DFT results

[DFT (LDA)] NaSbSe2 (R-3m), biaxial ε∥ = +1.5%, (11-20) plane: elastic strain energy = 2.756 meV/atom, average in-plane stress (σxx + σyy)/2 (tensile > 0) = 1.197 GPa
[DFT (LDA)] stannite AZTS, biaxially strained by +1% in the (110) plane, cell otherwise fixed: elastic strain energy = 1.998 meV/atom, average in-plane stress (σxx + σyy)/2 (tensile > 0) = 1.633 GPa
[DFT-r2SCAN] Cu2S2SiTe2Zn (C2), biaxial ε∥ = +1.5%, (001) plane: elastic strain energy = 3.212 meV/atom, average in-plane stress (σxx + σyy)/2 (tensile > 0) = 1.546 GPa
[CHGNet 0.3.0 (machine-learned potential)] Heusler ScCu2In (Fm-3m), -2% biaxial strain in the (001) plane: elastic strain energy = 0.479 meV/atom, average in-plane stress (σxx + σyy)/2 (tensile > 0) = -0.290 GPa
[PET-MAD-S 1.6 (machine-learned potential)] GeSi2 (I-4m2), biaxial ε∥ = -2%, (001) plane: elastic strain energy = 7.567 meV/atom, average in-plane stress (σxx + σyy)/2 (tensile > 0) = -2.971 GPa
[DFT-r2SCAN] Al2AsInP2 (I-4m2), biaxially strained by -4.5% in the (110) plane, cell otherwise fixed: elastic strain energy = 56.22 meV/atom, average in-plane stress (σxx + σyy)/2 (tensile > 0) = -9.579 GPa
[optB88-vdW] barium platinum arsenide BaPt2As (I-42d), uniaxial strain ∥ [110]: -3%: elastic strain energy = 2.581 meV/atom, uniaxial stress (+ tensile, − compressive) = -0.966 GPa
[DFT-PBEsol] wolframite-type ScNbO4 (P2/c), -2% uniaxial strain along [001]: elastic strain energy = 2.952 meV/atom, uniaxial stress (+ tensile, − compressive) = -4.082 GPa
[SevenNet-0+D3(BJ) (machine-learned potential)] F2O6P2Zr (P-3m1), biaxial ε∥ = +3%, (0001) plane: elastic strain energy = 13.53 meV/atom, average in-plane stress (σxx + σyy)/2 (tensile > 0) = 5.475 GPa
[DFT-PBEsol] 3R-silver aluminium oxide, biaxial ε∥ = +0.75%, (10-10) plane: elastic strain energy = 1.453 meV/atom, average in-plane stress (σxx + σyy)/2 (tensile > 0) = 3.108 GPa
[WC] Tl3TeBr (C2/m), +1.5% biaxial strain in the (100) plane: elastic strain energy = 0.831 meV/atom, average in-plane stress (σxx + σyy)/2 (tensile > 0) = 0.238 GPa
[rVV10] hafnium platinum sulfide HfPtS4 (P-3m1), biaxial ε∥ = +2%, (0001) plane: elastic strain energy = 9.085 meV/atom, average in-plane stress (σxx + σyy)/2 (tensile > 0) = 3.420 GPa